[HSE06] rhombohedral Li₄PbSb₂ (R3̄m): average electron effective mass = 0.20 m₀
[r2SCAN+rVV10] BaAl2PbO6 (R-3): average electron effective mass = 0.49 m₀
[PBEsol] cubic Li₂PdH₆ (Fm3̄m): average electron effective mass = 0.36 m₀
[PBEsol] Li2AgBiBr6 (R3): average electron effective mass = 0.60 m₀
[r2SCAN+rVV10] Ag2Bi2O2SSe (P4mm): average electron effective mass = 0.23 m₀
[v2-sregTM] tetragonal CsK₂OCl (P4/mbm): average electron effective mass = 0.39 m₀
[OFR2] monoclinic ScInAl₂N₄ (P2/m) (remark: doubtful): average electron effective mass = 0.57 m₀
[HLE16] tetragonal ordered Ba₀.₈Ca₀.₂Te (I4/mmm) (remark: doubtful): average electron effective mass = 0.61 m₀
[optB88-vdW] orthorhombic IrSbTe (Pca2₁): average electron effective mass = 0.67 m₀
[PBEsol+D3(BJ)] orthorhombic AgBC₄P₂N₂ (Cmm2) (remark: doubtful): average electron effective mass = 2.85 m₀
[PBEsol+SOC] tetragonal NaAlS₂ (I4̄2d): average electron effective mass = 0.28 m₀
[r2SCAN] triclinic La₂Au₂S₅O (P1): average electron effective mass = 0.71 m₀
[HLE16] tetragonal BaScF₅ (P4/mmm) (remark: doubtful): average electron effective mass = 4.97 m₀
[PBEsol] hexagonal SrSn₃O₄ (P6̄2c): average electron effective mass = 0.67 m₀
[WC] rhombohedral ordered Cs₁.₅Li₁.₅Bi (R3̄m): average electron effective mass = 0.14 m₀
[GFN1-xTB (tight binding)] trigonal W₃S₅Se (P3m1) (remark: doubtful: it relaxed to a cell whose proportions differ from the given one's by over 8%): average electron effective mass = 0.60 m₀
[r2SCAN] tetragonal Ag₂CuVTe₄ (P4̄2m) (remark: doubtful): average electron effective mass = 2.79 m₀
[PBEsol] cubic KLiGeCl₆ (F4̄3m): average electron effective mass = 0.42 m₀
[r2SCAN] cubic ZrIrBi (F4̄3m): average electron effective mass = 0.08 m₀
[HSE06+D3(BJ)] Al2Se5 (C2/m): average electron effective mass = 0.25 m₀
[optPBE-vdW] orthorhombic InAl₅P₆ (C222) (remark: doubtful): average electron effective mass = 0.36 m₀
[OFR2] tetragonal Zr₂N₂O (I4/mmm) (remark: doubtful): average electron effective mass = 0.35 m₀
[r2SCAN] Ba2BiI (R-3m): average electron effective mass = 0.40 m₀
[optB88-vdW] hexagonal rubidium dichloroiodate (P6₃/mmc): average electron effective mass = 0.94 m₀
[HSE06] B2CTe (I-42d): average electron effective mass = 0.26 m₀
[r2SCAN] trigonal Cd₂HgZnS₄ (P3m1): average electron effective mass = 0.13 m₀
[PBEsol+D3(BJ)] rhombohedral HInS₂ (R3m): average electron effective mass = 0.17 m₀
[TASK] triclinic Cs₂RbBi₃Te₂SSe₃ (P1): average electron effective mass = 0.25 m₀
[r2SCAN] Cs3AgAuCl2Br3 (I4mm): average electron effective mass = 0.44 m₀
[PBEsol] trigonal Al₆PAs₃Sb₂ (P3m1): average electron effective mass = 0.15 m₀
[HISS] tetragonal B₄P₂AsSb (P4̄m2): average electron effective mass = 0.30 m₀
[PBEsol] orthorhombic Cd₂Zn₂SSe₃ (Amm2): average electron effective mass = 0.08 m₀